- AlSn4Sb5 (R3m, No. 160): r2SCAN+rVV10 shifted to the HSE06 gap calculated offset of the absorption onset above the band gap 0.68 eV, direct optical absorption onset E_onset at 10 μm⁻¹ 1.45 eV, direct contribution to the absorption coefficient at 589 nm 21 per μm, η_max of an ideal 0.5 μm thick solar cell (direct transitions only) 9.4 %
- CePH (P6_3/mmc, No. 194): r²SCAN calculated band-gap energy 0.65 eV
- Sr4PdBi2Sb2 (C2/m, No. 12): r2SCAN+rVV10 ρλ product along the least favorable axis 534 ×10⁻¹⁶ Ω m²
- Y3Mg3Ag2Zn (P-62m, No. 189): r²SCAN average partial charge on yttrium by Bader partitioning 1.54 e, average partial charge on magnesium by Bader partitioning 1.20 e, average partial charge on silver by Bader partitioning -2.62 e, average partial charge on zinc by Bader partitioning -2.98 e
- Ni5Zn2Ge (I4/mmm, No. 139): r²SCAN imaginary dielectric function ε2 (interband only) at 3 eV 8.3, imaginary dielectric function ε2 (interband only) at 5 eV 12
- Ra2Cu(OH)6 (P2_1/c, No. 14): r²SCAN electron effective mass m* 13.00 m_e
- Sc4PdAu2Zn (R-3m): r²SCAN average partial charge on scandium by Bader partitioning 1.60 e, average partial charge on palladium by Bader partitioning -1.61 e, average partial charge on gold by Bader partitioning -1.96 e, average partial charge on zinc by Bader partitioning -0.87 e
- C15H8O7S (P-1, No. 2): r2SCAN+rVV10 calculated band-gap energy 1.53 eV
- YCoSi3 (I4mm): r²SCAN density of states at the Fermi energy 0.28 per eV per atom
- LiAlCr4S8 (F-43m, No. 216): r²SCAN magnetic moment 0.00 μ_B/atom
- Ta4MoIr5 (P4/mmm, No. 123): r²SCAN density of states at the Fermi energy 0.70 per eV per atom
- PtBr2Cl6 (C2/c): r2SCAN+rVV10 calculated direct band gap with SOC 0.74 eV
- SrMgZn17 (R3m, No. 160): r²SCAN absolute value of eQV_zz/h at the magnesium nucleus 0.847 MHz, max. NQR freq. (Mg) 0.254 MHz
- Ca2Ga6Al (P-3m1, No. 164): r²SCAN real relative permittivity (n² − k²) at 633 nm -8.0, optical dielectric constant (imaginary part, 633 nm) 30
- CsDy2Cu3S5 (Cmcm, No. 63): r²SCAN occupied S 3p band center relative to the valence band maximum -3.35 eV
- TaNb4W4 (I4/mmm): r²SCAN real relative permittivity (n² − k²) at 633 nm -1.7, optical dielectric constant (imaginary part, 633 nm) 24